Computed values

Calculations on the gas-phase oxidative addition Ir(EtCp) + HBr → IrH(EtCp)Br with collision theory for hard spheres 5 Å across (remark: not checked against measurements; no saddle was found, and the real rate may be far lower; needs a change of spin, so may be far slower; may be far slower at low pressure) yield a log10 k (upper bound, k in cm³ molecule⁻¹ s⁻¹, singlet path, high-pressure limit, 100 °C) of -9.6, a log10 k (upper bound, k in cm³ molecule⁻¹ s⁻¹, singlet path, high-pressure limit, 200 °C) of -9.5, a log10 k (upper bound, k in cm³ molecule⁻¹ s⁻¹, singlet path, high-pressure limit, 300 °C) of -9.5 and a log10 k (upper bound, k in cm³ molecule⁻¹ s⁻¹, singlet path, high-pressure limit, 400 °C) of -9.4. Calculations on the gas-phase ligand exchange Hf(CH3)2F2 + Al(CH3)3 → Hf(CH3)3F + Al(CH3)2F with collision-limit rate theory on PW6B95-D3(BJ)//ωB97X-D3(BJ) (remark: not checked against measurements; no saddle was found, and the real rate may be far lower) yield a decadic logarithm of an upper limit on the reaction rate constant in cm³ per molecule per second at 100 °C in the high-pressure limit of -13.2, a decadic logarithm of an upper limit on the reaction rate constant in cm³ per molecule per second at 200 °C in the high-pressure limit of -12.2, a decadic logarithm of an upper limit on the reaction rate constant in cm³ per molecule per second at 300 °C in the high-pressure limit of -11.5 and a decadic logarithm of an upper limit on the reaction rate constant in cm³ per molecule per second at 400 °C in the high-pressure limit of -11.0.